DFT results

Experiment gives unstrained TiZnO3 (R-3) a static permittivity of 19 (ceramic, at 10 GHz). r²SCAN+D3(BJ)-ATM predicts that ilmenite-type TiZnO3 (under uniaxial strain of +2.25% in the [0001] direction) has a static dielectric constant ε_0 of 24.5.